First-principles data

Calculations on K$_{3}$MnS$_{4}$ in I-43m with r²SCAN yield a maximum atomic magnetic moment μ$_{max}$ of 1.89 Bohr magnetons, a μ_0M_s of 0.00 T and a ferromagnetic stabilization energy relative to the lowest competing magnetic order of -10 meV per magnetic atom.